First-principles data

* TiNb2Mn3 (space group P4/mmm), +2.4% uniaxial strain along [001]: DFT-PBEsol (remark: doubtful: the average over energy may be far from the value at the Fermi level itself, and can even change the other way) density of states within about 0.2 eV of the Fermi energy 0.770 states/eV per atom
* TiNb2NiSi4 (space group Pm): DFT-r2SCAN density of states within about 0.2 eV of the Fermi energy 0.360 states/eV per atom
* CrNbF6 (space group P4/mmm), spins ferromagnetic: mBEEF density of states within about 0.2 eV of the Fermi energy 0.337 states/eV per atom, DOS spin polarization near EF -34.06 %, largest on-site spin moment 3.164 μ_B
* Co2Ag3Al2 (space group C2/m), -2.4% biaxial strain in the (001) plane: DFT-PBEsol density of states within about 0.2 eV of the Fermi energy 0.671 states/eV per atom, energy difference ΔE with respect to the unstrained lattice 6.061 meV/atom, average in-plane normal stress (+ tensile, − compressive) -3.012 GPa
* Ca4Ag3Ge (space group R-3m), at 1.5 GPa: DFT-PBEsol density of states within about 0.2 eV of the Fermi energy 0.418 states/eV per atom
* ordered AuCd0.5Zn0.5 (space group P4/mmm), started as Cmmm: DFT-r2SCAN density of states within about 0.2 eV of the Fermi energy 0.222 states/eV per atom
* Ir4CoAl5 (space group P4/mmm), -1.2% biaxial strain in the (001) plane: MS2 density of states within about 0.2 eV of the Fermi energy 0.193 states/eV per atom, DOS spin polarization near EF 40.30 %, largest on-site spin moment 0.922 μ_B
* TaWCo3Ni3 (space group Amm2): LDA (VWN) density of states within about 0.2 eV of the Fermi energy 0.521 states/eV per atom
* HfZr2Cu (space group P4/mmm): PBEsol+SOC density of states within about 0.2 eV of the Fermi energy 0.783 states/eV per atom
* Hf2MoIn (space group P4/mmm): WC density of states within about 0.2 eV of the Fermi energy 0.562 states/eV per atom, average Fermi velocity 4.209 10⁵ m/s
* YScS (space group P4/nmm): DFT-PBEsol density of states within about 0.2 eV of the Fermi energy 0.701 states/eV per atom, G_VRH 58.10 GPa, VRH-averaged elastic modulus E 142.6 GPa, stiffness matrix element C11 148.4 GPa, stiffness matrix element C12 75.47 GPa, stiffness matrix element C13 43.22 GPa
* SrAu2B2 (space group Fddd): DFT-PBEsol density of states within about 0.2 eV of the Fermi energy 0.389 states/eV per atom
* NiAg4Al5 (space group P3m1): DFT-PBEsol density of states within about 0.2 eV of the Fermi energy 0.370 states/eV per atom
* Sc2IrZn (space group Fm-3m): DFT-PBEsol density of states within about 0.2 eV of the Fermi energy 0.551 states/eV per atom, average Fermi velocity 5.169 10⁵ m/s
* TiMnPtIn (space group F-43m), on the lattice of TiMnPtAl: rSCAN (remark: doubtful) density of states within about 0.2 eV of the Fermi energy 0.801 states/eV per atom, average Fermi velocity 3.188 10⁵ m/s, DOS spin polarization near EF -37.07 %, largest on-site spin moment 2.547 μ_B
* CeNi2Si2 (space group I4/mmm): DFT-PBEsol density of states within about 0.2 eV of the Fermi energy 1.150 states/eV per atom
* Pt2Se3 (space group R-3m), -3% biaxial strain in the (0001) plane: r2SCAN+D3(BJ) density of states within about 0.2 eV of the Fermi energy 0.225 states/eV per atom, energy difference ΔE with respect to the unstrained lattice 22.18 meV/atom, average in-plane normal stress (+ tensile, − compressive) -5.746 GPa
* PdO2F5 (space group P1), +2.4% uniaxial strain along [001]: rev-vdW-DF2 density of states within about 0.2 eV of the Fermi energy 0.752 states/eV per atom, energy difference ΔE with respect to the unstrained lattice 0.530 meV/atom, σ_uniaxial (tensile > 0) 0.510 GPa
* MgCuZn2Se4 (space group I-42m): DFT (LDA) density of states within about 0.2 eV of the Fermi energy 0.603 states/eV per atom
* LaCo (space group P63/mmc): DFT (LDA) (remark: doubtful: the run may have ended in a false, metastable or unconverged electronic or spin state) density of states within about 0.2 eV of the Fermi energy 1.341 states/eV per atom, average Fermi velocity 2.102 10⁵ m/s, largest on-site spin moment 0.000 μ_B
* ordered Ba0.5Sr0.5MgIn3 (space group C222), -3% biaxial strain in the (001) plane: DFT-PBEsol density of states within about 0.2 eV of the Fermi energy 0.321 states/eV per atom, energy difference ΔE with respect to the unstrained lattice 14.64 meV/atom, average in-plane normal stress (+ tensile, − compressive) -2.975 GPa
* PdNiGe2 (space group P4mm), on the lattice of PdNiSi2: DFT (LDA) density of states within about 0.2 eV of the Fermi energy 0.281 states/eV per atom, average Fermi velocity 6.659 10⁵ m/s
* Sr2CuPd3P4 (space group P-4m2), -3% biaxial strain in the (001) plane: vdW-DF-C09 (remark: doubtful) density of states within about 0.2 eV of the Fermi energy 0.316 states/eV per atom
* MgCuS2 (space group P3m1): DFT-PBEsol density of states within about 0.2 eV of the Fermi energy 0.621 states/eV per atom, average Fermi velocity 2.992 10⁵ m/s
* MnFe2Pt2Ni5 (space group P4mm): DFT-PBEsol density of states within about 0.2 eV of the Fermi energy 1.295 states/eV per atom, DOS spin polarization near EF -34.45 %, largest on-site spin moment 3.036 μ_B
* MgHg3S2Se2 (space group R3m): DFT-r2SCAN density of states within about 0.2 eV of the Fermi energy 0.390 states/eV per atom
* CaPd3Si2 (space group P6/mmm): r2SCAN+rVV10 density of states within about 0.2 eV of the Fermi energy 0.471 states/eV per atom
* Ru2NiCu5 (space group C2/m): DFT-r2SCAN density of states within about 0.2 eV of the Fermi energy 0.812 states/eV per atom
* Ti2S3Te (space group P3m1), at 6 GPa: rVV10 density of states within about 0.2 eV of the Fermi energy 0.382 states/eV per atom
* PdCu4In (space group F-43m): SCAN density of states within about 0.2 eV of the Fermi energy 0.310 states/eV per atom
* Zr3Ti3Sn2Ge (space group P-62m): r2SCAN+SOC density of states within about 0.2 eV of the Fermi energy 0.516 states/eV per atom
* Sc4Pd3 (space group R-3m): AM05 density of states within about 0.2 eV of the Fermi energy 0.859 states/eV per atom